- amorphous-phase In2O3, In atom (bonded to 5 O at 2.08 to 2.23 Å) (the lower in coupling of 2 such), defect-free, quenched sample 2: HSE06 on r2SCAN geometries (remark: such values missed their lab check, which had only other elements; a learned potential made the glass) quadrupole coupling C_Q of ¹¹⁵In -217 MHz
- amorphous Si3N4 with 4.3 NH2 and 4.3 NH per nm², band of the antisymmetric N-H stretch of weakly hydrogen-bonded NH2 bonded to Si (mixed with the symmetric N-H stretch of hydrogen-bonded NH2 bonded to Si; one mode per cell), 1.2 nm² cell: r2SCAN+rVV10 (remark: one small patch, and a learned potential made the glass) mean length of the stretching bonds 1.016 Å, Cartesian force constant between the bond's two atoms (along the bond) 39.9 eV/Å², share of the named motion in the band 67 %, hydrogen-bond length from H to N 2.34 Å
- elementary step SiH2F2* → SiHF2* + H* on the Ni-terminated (100) surface of δ-Ni2Si (axes b < a < c): rev-vdW-DF2 (remark: it probably has a faster way to split) Si-H distance in the transition state (breaking bond) 2.09 Å, magnitude of the transition state's imaginary frequency (rigid slab) 316 cm-1, net Bader charge on the adsorbate in the transition state -0.05 e, zero-point correction to the forward barrier -0.05 eV
- amorphous In-Ga-Zn-O (In:Ga:Zn = 2:3:1), Ga atom (bonded to 4 O; to 5 O without the defect; 2.24 Å from the defect) at an O vacancy holding one H (charge +1; as H on metal; the missing O was bonded to 1 In, 2 Ga and 1 Zn; nearest metals Ga at 2.0 Å, Ga at 2.2 Å, Zn at 2.2 Å, In at 2.6 Å and Ga at 2.9 Å): DFT (r2SCAN) (remark: such values missed their lab check; a learned potential made the glass; includes a lasting rearrangement of the glass; the sign means little, as η is near 1) quadrupole coupling C_Q of ⁷¹Ga 15.5 MHz, field-gradient asymmetry η 0.90